orthorhombic Mg3PbSeTe3 (Pmm2); DFT-PBEsol; heat of formation -0.69 eV atom⁻¹
orthorhombic FeWV6 (Amm2); SevenNet-l3i5 (machine-learned potential); heat of formation -0.10 eV atom⁻¹